Computed values

hydroxylated m-ZrO2(-111) slab carrying 4.5 bridging OH per nm², reaction Hacac → acac* + H* (by O-H scission; Hacac = acetylacetone (enol)), 1.33 nm² cell by r²SCAN+rVV10 -> Bader charge of the reacting Zr atom at the transition state 2.69 e, Bader charge of the reacting H atom at the transition state 0.65 e
α-cristobalite SiO2(101) surface with a single-silanol density of 4.9 nm⁻², reaction O-Zr(NMe2)3* + H2O + H2O → O-Zr(NMe2)2(OH)* + HNMe2 + H2O (co-reactant's ligand exchange; following O-H* + Zr(NMe2)4 → O-Zr(NMe2)3* + HNMe2; the grafted Zr is bonded to one O and one OH of the surface), 1.63 nm² cell by r²SCAN+rVV10 -> Bader charge of the reacting Zr atom at the transition state 2.57 e, Bader charge of the reacting N atom at the transition state -1.23 e
β-Si3N4(0001) with 6.0 NH2 and 6.0 NH per nm², etch step (*N)2(*NH)Zr(NH2) + HCl(g) → (*N)2(*NH)ZrCl + NH3(g) (HCl replacing NH2; Zr in place of the reacting Si atom; the site also has a dative bond to *NH), 1.50 nm² cell by r²SCAN+rVV10 (remark: the saddle covers only a later part of the step; the saddle may be that of another motion; charges from the smooth valence density) -> Bader charge of the reacting Zr atom at the transition state 2.40 e, Bader charge of the reacting N atom at the transition state -1.33 e, Bader charge of the reacting Cl atom at the transition state -0.76 e, Bader charge of the reacting H atom at the transition state 0.41 e